{"formula": "H/Si(001)-(2×1)", "case": "reaction SiCl4(g) + H* → SiCl3* + HCl(g) (exchange with a surface group; the two bonds swap partners) at a surface Si atom, surface supercell of 2.36 nm²", "xc": "r2SCAN+rVV10", "product-state bond length of the newly formed Si–Si bond [angstrom]": 2.32}